Calculated properties

formula	case	functional	distance between the N-Ta neighbours that the load stretches most (at the highest stress) [Å]	radius of the largest void at peak stress, measured to the nearest nucleus [angstrom]	largest in-plane relative displacement of adjacent atoms at the maximum stress [angstrom]
the (0001) twin boundary in WC-type TaN	pulled along its normal at 0 K with the lateral lattice held, 16-site bicrystal 2.9 Å across at its narrowest with boundaries 11 Å apart, 520 eV cutoff, strain counted from the clean bicrystal's length	r2SCAN	2.51	1.9	0.0